Simulation summary

Calculations on the B_Si-Mg_Si associate in 4H-SiC (P6_3mc, #186) (4H polytype, charge -1, spin 1, on the quasi-cubic site of Si and the quasi-cubic site of Si, about C1 symmetry, nucleus: Si with 4 C at 1.87 to 1.91 Å, 1.89 Å from the atom with the most spin) with PBEsol on HSE06 geometries (remark: the ground state is unsure; the isotropic part lacks core polarization) yield a ²⁹Si isotropic hyperfine coupling constant of 10.6 MHz and an axial spin-dipolar term b of the ²⁹Si A-tensor (A∥ = a_iso + 2b) of -0.38 MHz. With hybrid DFT (HSE06), we obtain for vanadium at the Hf position in zircon-type HfSiO4 (charge -2, spin 3/2, about C2v symmetry, nucleus: Si with 4 O at 1.60 to 1.64 Å, 3.49 Å from the atom with the most spin, mean of 2 alike) (remark: the isotropic part lacks core polarization) a ²⁹Si isotropic hyperfine coupling constant of -1.53 MHz and an axial spin-dipolar term b of the ²⁹Si A-tensor (A∥ = a_iso + 2b) of -0.37 MHz. Calculations on the Hf_Si-Sn_Si associate in low quartz (SiO2) (charge +1, spin 1/2, about C1 symmetry, nucleus: Si with 4 O at 1.60 to 1.62 Å, 4.67 Å from the atom with the most spin) with DD-PBE0 on HSE06 geometries (remark: the isotropic part lacks core polarization) yield a ²⁹Si isotropic hyperfine coupling constant of 0.61 MHz and an axial spin-dipolar term b of the ²⁹Si A-tensor (A∥ = a_iso + 2b) of -0.12 MHz. With PBEsol on HSE06 geometries, we obtain for the Bi_Si-Te_Si associate in Si-I (charge 0, spin 1/2, about C3v symmetry, nucleus: Si with 4 Si at 2.34 to 2.36 Å, 5.74 Å from the atom with the most spin, mean of 3 alike) (remark: probably depends on the cell's size; the isotropic part lacks core polarization) a ²⁹Si isotropic hyperfine coupling constant of -22.4 MHz and an axial spin-dipolar term b of the ²⁹Si A-tensor (A∥ = a_iso + 2b) of -0.34 MHz. Calculations on vanadium at an interstitial site in zinc-blende Si0.5Ge0.5 (F-43m, #216) (an ordered alloy, charge +2, spin 3/2, about Td symmetry, nucleus: Si with 4 Ge at 2.39 to 2.47 Å and 1 V at 2.51 Å, 2.51 Å from the atom with the most spin, mean of 4 alike) with DD-PBE0 on HSE06 geometries (remark: the isotropic part lacks core polarization) yield a ²⁹Si isotropic hyperfine coupling constant of 12.8 MHz and an axial spin-dipolar term b of the ²⁹Si A-tensor (A∥ = a_iso + 2b) of 0.02 MHz.